{"compound": "4-atom copper cluster on oxygen-covered Ru(0001) (1/4 monolayer, hcp hollows, 2×2)", "system": "lowest-energy non-flat-lying structure", "method": "r2SCAN+rVV10", "remark": "the slab's magnetism may be an artefact", "shortest Cu-Cu distance within the cluster [Å]": 2.37, "shortest distance to a surface Ru atom [Å]": 2.57, "net Bader charge on the cluster [e]": 0.45, "net Hirshfeld spin moment on the cluster [μB]": 0.0, "adhesion energy against the free cluster frozen in this shape (positive if bound) [eV]": 7.53}
{"compound": "monoclinic HfO2", "space_group": "P21/c", "system": "N on O's site next to interstitial H, charge +1, spin 1/2, on the O site with 3 Hf at a mean 2.08 Å, about C1 symmetry, nucleus: O with 3 Hf at 2.05 to 2.16 Å, 2.5 Å from the atom with the most spin", "method": "r2SCAN on HSE06 geometries", "remark": "this charge is never the stable one; in a test radical the isotropic part was over 25% off the all-electron value", "isotropic ¹⁷O hyperfine coupling a [MHz]": -26.5, "axial ¹⁷O hyperfine coupling b (A∥ = a + 2b) [MHz]": -18.6}
{"compound": "gaseous IrClBr2", "system": "name: dibromochloroiridium", "method": "PBE0-D3(BJ)//ωB97X-D3(BJ)", "remark": "not checked against measurements", "vertical ionization energy [eV]": 9.25, "vertical electron affinity [eV]": 3.09}
{"compound": "the aqueous cleavage of the Si-O bond of Si(OSi(OH)3)2F-OSi(OH)3 (a cluster model of SiO2) by water (helped by H3PO4)", "system": "3 further explicit waters, etchant at 1 mol/L, associative path", "method": "r2SCAN-D4/SMD//B3LYP-D4", "remark": "this method missed its lab check", "Gibbs energy barrier at 25 °C (largest rise from the reactants or any minimum reached first) [kJ/mol]": 61.2, "log10 of the Eyring rate per bond in s⁻¹ (25 °C, 1 mol/L of etchant)": 2.1}
{"compound": "an isolated pair of neutral Pd and Tl atoms", "system": "lowest electronic state found, spin-unrestricted", "method": "scalar-relativistic r2SCAN", "expectation value of S² (0.9 Å apart)": 0.75, "expectation value of S² (1 Å apart)": 3.76, "expectation value of S² (1.1 Å apart)": 3.76, "expectation value of S² (1.2 Å apart)": 3.76, "expectation value of S² (1.3 Å apart)": 0.76, "expectation value of S² (1.4 Å apart)": 0.78}
{"compound": "HfO2:Al,Ta (12.5 and 12.5 cat%, respectively) in the monoclinic P21/c phase", "system": "zero pressure, one Hf24Al4Ta4O64 SQS", "method": "HSE06", "remark": "not checked against measurements", "mean optical permittivity": 4.27}
{"compound": "fluorine-terminated rutile SnO2(110) at 9.3 F nm⁻²", "system": "reaction Sn* + 4 F* + Hacac(g) → Sn vacancy + SnF3(acac)(g) + HF(g) at a top Sn atom (originally bonded to 5 O and 1 F), simulation cell with a 1.29 nm² cross-section parallel to the surface", "method": "ωB97M-V//r2SCAN+rVV10", "remark": "r2SCAN+rVV10 missed its lab check on which materials etch; sensitive to the slab's thickness", "overall reaction energy per atom removed [eV]": 5.47}
{"compound": "beta-Si3N4", "space_group": "P63/m", "system": "Fe on Si's site, charge 0, spin 2, about Cs symmetry, nucleus: Fe with 4 N at 1.81 to 1.86 Å, part of the defect and with the most spin", "method": "DD-PBE0 on HSE06 geometries", "remark": "the ground state is unsure", "net spin on the atom (in its Voronoi cell) [electrons]": 3.501}